α-cristobalite SiO2(101) with 4.9 single silanols per nm², O atom (in HHfI2O; bonded to H and Hf; accepting an H bond from O) of the adsorbed product of the step O-HfI3* + H2O → O-HfI2(OH)* + HI (earlier: HfI4 binds at O-H and loses I as HI), coverage 0.61 per nm² / r²SCAN+rVV10 (remark: the product may have lower forms) / bond length O-H 0.96 Å / bond length O-Hf 1.97 Å / hydrogen-bond length from H to its acceptor (accepted from O) 1.83 Å / height above the adsorbate-free surface's top heavy atom 1.5 Å
am-Al2O3 with a surface OH concentration of 7.2 per nm², surface O atom (bonded to H, and to Si of the adsorbate; donating an H bond to O; 0.9 Å below the adsorbate-free surface's top heavy atom) beside reacted SiCl2 (turned into Cl2HOSi (with OH from the slab, on Al)), surface coverage 0.90 nm⁻² / r²SCAN+rVV10 (remark: one small patch, and a learned potential made the glass; the surface is metastable, as it has a lower form; other products may be lower) / bond length O-H 0.97 Å / bond length O-Si (to the adsorbate) 1.66 Å / hydrogen-bond length from H to its acceptor (donated to O) 2.11 Å